Calculated properties

PBEsol at r2SCAN's lattice gives the Beᵢ-Fe_Ga associate in wurtzite GaN (charge +1, Cs symmetry, local vibrational mode: the 3rd highest of 7, in a phonon gap) (remark: its lab check passed, but had no case like this) a harmonic wavenumber of 475 cm-1.